First-principles data

Compound	Space group	System	Functional	Remark	Result
surface decomposition of CHNH2* to CNH2* + H* on the Si termination of CoSi2(111)	-	-	rev-vdW-DF2	not checked against measurements	reaction energy at infinite separation of the adsorbed species 0.06 eV
Ba-substituted perovskite SrTiO3 (1 Ba on Sr sites per 4 formula units)	-	(001) film clamped to the lattice of LaNiO3, space group Cmm2	HSE06 on r²SCAN+rVV10 geometries	not checked against measurements; for one orientation of the dopants	computed band gap 3.61 eV
(2×1)-reconstructed Si(100) surface with each dimer atom capped by a single H	-	etch step (*O)(*Si)(*SiH)SiF + HF(g) → (*Si)(*SiH)SiF2···*OH (HF adding across the Si-O back bond; O inserted in one of its back bonds), in-plane cell area of 1.18 nm²	r²SCAN+rVV10	not checked against measurements	energy change on adsorption of the intact reactant (negative if bound) -0.41 eV; ΔE_rxn from isolated reactants to product 0.35 eV; ΔE_rxn (separated reactants → product, best site found) 0.10 eV
Li in place of Al at the 180° domain wall on (11-20) in wurtzite AlN	-	the armchair inversion boundary, charge -2, one defect per 107 Å² of wall, wall moving held flat	r²SCAN+rVV10	not checked against measurements; uncorrected for its images' field, which can attract the wall	E_b (wall step through the defect, easier direction) 1.683 eV; barrier to the wall stepping through the defect in the less favourable direction 1.683 eV; largest overall uphill energy for the domain wall to get past the defect, easier of the two directions 2.162 eV; overall DW propagation barrier across the defect site (harder direction) 2.162 eV
a-Ta2O5 (4.7 OH/nm²)	-	reaction [C4H9O3P]H* + MoO2Cl2 → [C4H9O3P]MoO2Cl* + HCl at a full inhibitor layer of butylphosphonic acid (bound by BuPO3H2 + OH* → PC4H10O3* + H2O; 4.7 per nm²), supercell area of 1.27 nm²	r²SCAN+rVV10	not checked against measurements; one patch of a glass that a learned potential made; the slab has a lower form	E_TS relative to the separated reactants 0.53 eV; activation barrier from the adsorbed state 1.01 eV; energy change of reaction from isolated reactants to adsorbed products 0.46 eV; ΔE, separated reactants → separated products 0.17 eV
In3Mg	Pm-3m	-	TASK	not checked against measurements	resistivity–mean free path product, constant-λ approximation 10.3 ×10⁻¹⁶ Ω m²
RP-structured Ba2TiO4	-	(001) film at 0% biaxial strain, space group Fmm2	r²SCAN+rVV10	not checked against measurements	average Ba bond length 2.793 angstrom; smallest nearest-neighbor distance around Ba 2.740 angstrom; effective CN of Ba atoms 8.9; maximum displacement of barium atoms from their ideal sites 0.06 angstrom; average Ti bond length 1.980 angstrom; smallest nearest-neighbor distance around Ti 1.929 angstrom
TiN(111) with a complete O monolayer at the would-be N positions and 1/3 ML of H bound to O	-	Al atom (bonded to 3 C, and to O of the surface) of intact adsorbed AlEt3, adsorption density 1.08 nm⁻²	r²SCAN+rVV10	an idealized termination	Al-C bond distance 2.01 angstrom; adsorbate–surface Al–O bond length 1.91 angstrom; vertical position with respect to the top non-H surface atom prior to adsorption 1.9 angstrom
electron-impact ion-pair formation from gas-phase AlH2F giving AlH2⁺ and F⁻	-	-	B2GP-PLYP-D3(BJ)//ωB97X-D3(BJ)	not checked against measurements	thermochemical threshold at 0 K 10.47 eV
pristine Ir(111)	-	Pt atom (in C8H13Pt; bonded to 4 C, and to 3 Ir of the surface) of the adsorbed product of the step Pt(MeCp)Me3 → Pt(MeCp)Me2* + Me*, adsorption density 0.98 nm⁻²	r²SCAN ΔSCF on r²SCAN+rVV10 geometries	its lab check passed, but had no case like this; its calibration, in a metal, may not carry over; the product may have lower forms; less sure for a transition metal in a compound	Pt 4f7/2 binding energy (referenced to the Fermi level, calibrated to one measured line) 72.13 eV
*NH3 + *I → *NH2 + *HI on the mixed Al/Ni-terminated NiAl(110) surface	-	-	RPBE//rev-vdW-DF2	not checked against measurements	reaction energy at infinite separation of the adsorbed species 1.64 eV
amorphous Al3O3N	-	one H2O molecule, at one cell's lowest site, centred 1.6 Å from the nearest atom of the undisturbed glass, closest contact H to O 1.52 Å	r²SCAN+rVV10	not checked against measurements; a learned potential made the glass; bonds of the glass change; for the intact gas, which may also react with the glass	binding energy of the dissolved species in the host (free gas as zero, negative if bound) 0.29 eV; vibrational zero-point contribution to the solution energy E_sol 0.13 eV